Calculations on ZnSe (zinc monoselenide) (+1% isotropic strain within the (001) plane) with PBE yield a strain energy of 1.067 meV per atom and a mean in-plane stress σ_∥ (positive = tensile) of 0.717 GPa.

Calculations on Al (aluminium) (+1.5% isotropic strain within the (001) plane) with PBEsol (remark: doubtful: the k-mesh, or the interpolation on it, may be too coarse) yield a strain energy of 4.697 meV per atom and a mean in-plane stress σ_∥ (positive = tensile) of 2.379 GPa.

With PBEsol, we obtain for orthorhombic GeSi [Pmma] ((001)-plane biaxial strain: -1.5%, cell clamped out of plane) a strain energy of 5.980 meV per atom and a mean in-plane stress σ_∥ (positive = tensile) of -3.073 GPa.

With r2SCAN, we obtain for strontium acetylide-I (+2% strain along [110], no Poisson relaxation) a strain energy of 2.131 meV per atom and a uniaxial stress (tension positive) of 1.798 GPa.

With PBEsol, we obtain for galena (lead monosulfide) [Fm-3m] (-1.5% isotropic strain within the (111) plane) a strain energy of 3.125 meV per atom and a mean in-plane stress σ_∥ (positive = tensile) of -1.278 GPa.

Calculations on cubic BaF2 [Fm-3m] (-1% biaxial strain in the (111) plane) with PBEsol yield a strain energy of 1.505 meV per atom and a mean in-plane stress σ_∥ (positive = tensile) of -1.002 GPa.

With PBE, we obtain for rock-salt PbSe [Fm-3m] (-3% uniaxial strain along [001], other dimensions held) a strain energy of 11.50 meV per atom and a uniaxial stress (tension positive) of -4.281 GPa.

With PBE, we obtain for ZnTe [F-43m] (+3% biaxial strain in the (001) plane) a strain energy of 9.191 meV per atom and a mean in-plane stress σ_∥ (positive = tensile) of 1.656 GPa.

With PET-MAD-S 1.6+D3(BJ) (machine-learned potential), we obtain for wurtzite InN [P63mc] (+4.5% biaxial strain in the (0001) plane) a strain energy of 44.76 meV per atom and a mean in-plane stress σ_∥ (positive = tensile) of 9.563 GPa.

Calculations on tetragonal O4SiSn [I-4] (ε_[001] = -2.4%, uniaxial) with PBEsol yield a strain energy of 0.796 meV per atom and a uniaxial stress (tension positive) of -0.488 GPa.

Calculations on NiAs-type PtSn [P63/mmc] (-3.6% isotropic strain within the (0001) plane) with CHGNet 0.3.0 (machine-learned potential) (remark: doubtful: it relaxed to a cell whose proportions differ from the given one's by over 8%) yield a strain energy of 15.78 meV per atom and a mean in-plane stress σ_∥ (positive = tensile) of -3.172 GPa.

Calculations on hexagonal SiSn [P-6m2] (+0.75% isotropic strain within the (0001) plane) with r2SCAN yield a strain energy of 1.469 meV per atom and a mean in-plane stress σ_∥ (positive = tensile) of 1.150 GPa.

With PBE, we obtain for hexagonal diamond elemental silicon [P63/mmc] (+1.5% strain along [11-20], no Poisson relaxation) a strain energy of 2.520 meV per atom and a uniaxial stress (tension positive) of 2.613 GPa.

With MEAM (force field), we obtain for PtCu3 [Pm-3m] (+1.2% uniaxial strain along [001]) a strain energy of 0.450 meV per atom and a uniaxial stress (tension positive) of 0.963 GPa.

With PBE+D3, we obtain for CuAu-ordered AlGaN2 [P-4m2] (+0.5% isotropic strain within the (001) plane) a strain energy of 0.388 meV per atom and a mean in-plane stress σ_∥ (positive = tensile) of 1.328 GPa.

With r2SCAN, we obtain for cubic trilithium antimonide (+1% strain along [111], no Poisson relaxation) a strain energy of 0.421 meV per atom and a uniaxial stress (tension positive) of 0.998 GPa.

Calculations on AlSb (aluminium antimonide) (+3% strain along [110], no Poisson relaxation) with rSCAN yield a strain energy of 8.192 meV per atom and a uniaxial stress (tension positive) of 2.909 GPa.

With AM05, we obtain for fluorite CdF2 [Fm-3m] (-1.6% biaxial strain in the (001) plane) a strain energy of 3.795 meV per atom and a mean in-plane stress σ_∥ (positive = tensile) of -3.123 GPa.

Calculations on trigonal GaGeHSr [P3m1] ((0001)-plane biaxial strain: +3%, cell clamped out of plane) with PBEsol yield a strain energy of 15.94 meV per atom and a mean in-plane stress σ_∥ (positive = tensile) of 4.379 GPa.

With LDA, we obtain for antifluorite disodium selenide (-1% isotropic strain within the (110) plane) a strain energy of 0.841 meV per atom and a mean in-plane stress σ_∥ (positive = tensile) of -0.554 GPa.

Calculations on rock-salt CaS [Fm-3m] (+0.8% biaxial strain in the (111) plane) with r2SCAN yield a strain energy of 1.007 meV per atom and a mean in-plane stress σ_∥ (positive = tensile) of 0.934 GPa.

With PBEsol, we obtain for Zn2STe [P3m1] (-3% biaxial strain in the (0001) plane, other dimensions held) a strain energy of 22.24 meV per atom and a mean in-plane stress σ_∥ (positive = tensile) of -4.855 GPa.

Calculations on rock-salt magnesium monosulfide (+3% strain along [001], no Poisson relaxation) with SevenNet-0 (machine-learned potential) yield a strain energy of 4.600 meV per atom and a uniaxial stress (tension positive) of 2.602 GPa.

Calculations on tetragonal AsB2N [P-4m2] (+1% isotropic strain within the (001) plane) with GFN1-xTB (tight binding) yield a strain energy of 2.558 meV per atom and a mean in-plane stress σ_∥ (positive = tensile) of 4.218 GPa.

Calculations on half-Heusler titanium cobalt antimonide [F-43m] ((001)-plane biaxial strain: +2.4%, cell clamped out of plane) with WC yield a strain energy of 21.95 meV per atom and a mean in-plane stress σ_∥ (positive = tensile) of 8.273 GPa.

With revPBE+D3(BJ), we obtain for hcp elemental lithium (ε_[0001] = +3%, uniaxial) (remark: doubtful: the k-mesh, or the interpolation on it, may be too coarse) a strain energy of 1.544 meV per atom and a uniaxial stress (tension positive) of 1.234 GPa.

With PET-MAD-S 1.6 (machine-learned potential), we obtain for GaSb (gallium(III) antimonide) (ε_[111] = +2.25%, uniaxial) a strain energy of 3.971 meV per atom and a uniaxial stress (tension positive) of 1.969 GPa.

With Stillinger-Weber (force field), we obtain for cubic cadmium monosulfide [F-43m] ((001)-plane biaxial strain: +4.5%, cell clamped out of plane) a strain energy of 42.44 meV per atom and a mean in-plane stress σ_∥ (positive = tensile) of 5.613 GPa.

With PBE+D3(BJ), we obtain for sphalerite (zinc monosulfide) (ε_[111] = -1.6%, uniaxial) a strain energy of 1.681 meV per atom and a uniaxial stress (tension positive) of -1.609 GPa.

With MEAM (force field), we obtain for AlN (aluminium nitride) (ε_[1-100] = +3%, uniaxial) a strain energy of 4.940 meV per atom and a uniaxial stress (tension positive) of 4.886 GPa.

Calculations on trigonal AlAsInP [P3m1] (-1.2% isotropic strain within the (0001) plane) with GFN1-xTB (tight binding) yield a strain energy of 2.832 meV per atom and a mean in-plane stress σ_∥ (positive = tensile) of -1.619 GPa.

With r2SCAN, we obtain for rock-salt lanthanum monoantimonide (-1% isotropic strain within the (001) plane) a strain energy of 3.319 meV per atom and a mean in-plane stress σ_∥ (positive = tensile) of -1.535 GPa.